Computed values

crystal & case & theory & remark & result \\
\hline
reaction MoCp(CO)2(NO)* + O* → Mo(CO)2(NO)* + cyclo[CH(O)CHCHCHCH]* on Mo(110) & - & harmonic transition-state theory on RPBE//rev-vdW-DF2 & the path may rise further; only an estimate, as no saddle converged & log10 of the forward rate constant in s⁻¹ at 200 °C, per site at unit coverages -36.7; log10 of the forward rate constant in s⁻¹ at 300 °C, per site at unit coverages -27.8; log10 of the forward rate constant in s⁻¹ at 400 °C, per site at unit coverages -21.5; lg(k$_{rev}$/s⁻¹) at 300 °C, site-normalised, unit coverages -9.6 \\
CNC(CH2)NC* → CH2CNC* + CN* on Ru(0001) with 3.9 CN/nm² preadsorbed & 1.02 nm² of surface per periodic cell & harmonic transition-state theory on optB88-vdW//rev-vdW-DF2 & the same calculation in rev-vdW-DF2 missed its lab check on clean surfaces' barriers; the layer rearranges into a higher form than its reference, and a lower one may exist & log10(k$_f$/s⁻¹) at 200 °C 2.3; log10(k$_f$/s⁻¹) at 300 °C 4.3; log10(k$_f$/s⁻¹) at 400 °C 5.7; lg(k$_{rev}$/s⁻¹) at 300 °C, site-normalised, unit coverages 7.4 \\